Simulation summary

| Crystal | Symmetry | Case | Method | Remark | Result |
|---|---|---|---|---|---|
| second intermediate in the aqueous cleavage of the Hf-O bond of Hf(OH)3-OZr(OH)3 (a cluster model of doped or mixed HfO2) by HF2⁻ | - | 3 further explicit waters, etchant at 1 mol/L, a path on which the metal first binds the new group; at this point: with the bond whole and a new group other than water on the metal | B3LYP-D4/C-PCM | - | Hf-O distance (bond to the leaving group) 2.026 Å |
| diamond cubic Si | Fd-3m | interstitial Re, charge +1, atom: Si with 4 Si at 2.34 to 2.40 Å and 1 Re at 2.43 Å, 2.4 Å from the defect | r2SCAN ΔSCF | such values missed their lab check; one k-point can split like atoms by about 0.3 eV; the frozen core may make Si's shifts 10 to 20% too large | core-level Si 2p binding-energy shift (relative to the perfect crystal) 0.70 eV; initial-state part of the Si 2p shift (relative to the perfect crystal) 0.86 eV; final-state (screening) part of the Si 2p shift (relative to the perfect crystal) -0.16 eV |
| intermediate species in the vapor-phase ligand exchange of In(CH3)3 with AlI3 producing In(CH3)2I and Al(CH3)I2 | - | S = 0, old bonds retained and new bonds formed, not on the reaction path | PW6B95-D3(BJ)//ωB97X-D3(BJ) | not checked against measurements | enthalpy at 298 K relative to the separated reactants -123.8 kJ/mol |
| gas-phase dissociative electron attachment e⁻ + TaCl5(PMe3) → TaCl5⁻ + PMe3 | - | - | B2GP-PLYP-D3(BJ)//ωB97X-D3(BJ) | not checked against measurements | thermochemical threshold energy at 0 K -0.87 eV |
| amorphous InGaZnO4 | - | In atom (neighbours O at 2.06, 2.09, 2.11 and 2.17 Å; nearest metal Zn at 2.98 Å; 2.07 Å from the defect) at an O vacancy (charge +1; the missing O was bonded to 3 In and 1 Ga; nearest metals In at 2.1 Å, In at 2.2 Å, In at 2.3 Å, Ga at 2.3 Å and Ga at 3.3 Å) | r2SCAN | not checked against measurements; a learned potential made the glass; it may ionize in a larger cell; this method's Ga and In couplings were 30 to 70% too small in two measured radicals; the isotropic part lacks core polarization; this form is never the stable one in HSE06 | isotropic ¹¹⁵In hyperfine coupling 879 MHz; principal ¹¹⁵In hyperfine value (smallest in size) 845 MHz; principal ¹¹⁵In hyperfine value (middle in size) 849 MHz; principal ¹¹⁵In hyperfine value (largest in size) 943 MHz |
| CH3F(ads) → CH3(ads) + F(ads) on IrAl(110) with mixed Al/Ir termination | - | - | rev-vdW-DF2 | not checked against measurements | reaction energy (each species adsorbed separately) -1.03 eV |
| polar Pca2₁ phase of Hf0.5Zr0.5O2 with 6.25 cat.% Ce | - | (111) film, in-plane biaxial strain -1%, a single quasi-random Hf15Zr15Ce2O64 configuration | PBEsol | not checked against measurements | calculated band gap (counting any defect levels) 2.1 eV |
| HfO2 glass | - | reaction Hf-O + NH3 → Hf-NH2 + H-O of one molecule with one Hf-O bond, local geometry of one site picked for low-energy transition and final states: 1.92 Å bond from the attacked Hf (7 O ligands) to the leaving O (bound to 2 Hf, 113° apart) | rev-vdW-DF2 on r2SCAN+rVV10 geometries | the same calculation in r2SCAN+rVV10 missed its lab check on reaction energies; a learned potential made the glass; other bonds change too; the search is unsure in glasses with a metal; the attacked bond doesn't fully break | reaction energy (from the free gas and the empty glass, negative if favourable) -0.18 eV |
| gaseous Os(OH)2 | - | name: dihydroxoosmium | B2GP-PLYP-D3(BJ)//ωB97X-D3(BJ) | not checked against measurements | anion vertical detachment energy 2.21 eV |
| gas-phase dissociative electron attachment e⁻ + Ta(NtBu)Br2 → TaBr2 + NtBu⁻ | - | - | r2SCAN-D4//ωB97X-D3(BJ) | not checked against measurements; a ground state's spin is unsure | thermochemical threshold energy at 0 K 5.83 eV |
| gas-phase reaction MoCl5 + Si(OSiH3)3 → MoCl4 + SiCl(OSiH3)3 | - | second reactant: a molecular model of an E′ centre, which is a threefold Si with an unpaired electron; surface modeled: silica | CCSD(T)//ωB97X-D3(BJ) | not checked against measurements | reaction enthalpy at 298 K -322.4 kJ/mol |
| disordered RuO2 layer on Ru(0001), with 3.8 OH per nm² (a model of ruthenium's native oxide) | - | reaction O-H* + SiMe3(NMe2) → O-SiMe3* + HNMe2 (SiMe3(NMe2) = (dimethylamino)trimethylsilane), 1.57 nm² cell, gas at 10 Pa | transition-state theory on rev-vdW-DF2//r2SCAN+rVV10 | not checked against measurements; its electronic state is in doubt; one patch of a glass that a learned potential made; other bonds change too; with estimated vibrations | Arrhenius activation energy of desorption of the gaseous product (250 °C) 1.20 eV; log10 of the rate constant of desorption of the gaseous product in s⁻¹ (250 °C) 6.9 |
| NH3 on Al-terminated theta-CuAl2(001) | - | surface cell area 1.46 nm² | harmonic free energies on optB88-vdW//rev-vdW-DF2 | not checked against measurements; rough, and ignores reactions | equilibrium coverage (200 °C, under 10 Pa of NH3) 0.0 per nm²; equilibrium coverage (300 °C, under 10 Pa of NH3) 0.0 per nm²; equilibrium coverage (400 °C, under 10 Pa of NH3) 0.0 per nm² |
| amorphous phase of In-Ga-Zn-O with 5:1:6 cation stoichiometry | - | In atom (bonded to 6 O at 2.08 to 2.44 Å), pristine, quenched model 1 | HSE06 on r2SCAN geometries | such values missed their lab check, which had only other elements; a learned potential made the glass | quadrupole coupling C_Q of ¹¹⁵In -218 MHz |
| cubic indium arsenide | F-43m | point defect Zr(In), in the q = +1 charge state | PBEsol | the host's gap nearly or wholly closes in this functional | stretching force constant between Zr and As (the 4 nearest As) 6.9 eV/Å² |
| β-ZrF4(100) | - | ligand transfer F* + SiCl2(CH3)2 → Cl* + SiFCl(CH3)2, which hands Cl to a top Zr atom (originally bonded to 6 F), 1.54 nm² cell | transition-state theory on HSE06-D3(BJ)//r2SCAN+rVV10 | r2SCAN+rVV10 missed its lab check on barriers | log10 of the rate of crossing the barrier in s⁻¹ (from the gas at 1 Torr, per free site, 150 °C) -3.3; log10 of the rate of crossing the barrier in s⁻¹ (from the gas at 1 Torr, per free site, 250 °C) -2.7; log10 of the rate of crossing the barrier in s⁻¹ (from the gas at 1 Torr, per free site, 350 °C) -2.3; log10 of the rate constant of crossing the barrier in s⁻¹ (from the adsorbed state, 150 °C) -0.3; log10 of the rate constant of crossing the barrier in s⁻¹ (from the adsorbed state, 250 °C) 2.1; log10 of the rate constant of crossing the barrier in s⁻¹ (from the adsorbed state, 350 °C) 3.7 |